DFT results

- BiPd4BaP2 (P4/mmm), As substitutional on Bi (As(Bi)), on 1 of 4 sublattice sites: r2SCAN lattice constant a 4.171 Å, lattice constant c 9.657 Å, mean distance from the doped site to its 8 nearest neighbours 2.624 Å, change in volume per atom -1.958 %
- Al2Mo3C (P4132), W substitutional on Mo (W(Mo)), on 1 of 12 sublattice sites: r2SCAN lattice constant a 6.852 Å, change in volume per atom -0.027 %
- Zr4YN4 (I4/m), O substitutional on N (O(N)), on 1 of 16 sublattice sites: r2SCAN lattice constant a 7.424 Å, lattice constant c 4.570 Å, mean distance from the doped site to its 6 nearest neighbours 2.359 Å, change in volume per atom -0.099 %
- In4Al2P5As (Pmm2), Ga substituting for Al (site 1 of 2), 1 in 4: r2SCAN lattice constant a 4.087 Å, lattice constant b 4.088 Å, lattice constant c 17.42 Å, mean distance from the doped site to its 4 nearest neighbours 2.416 Å, change in volume per atom 0.020 %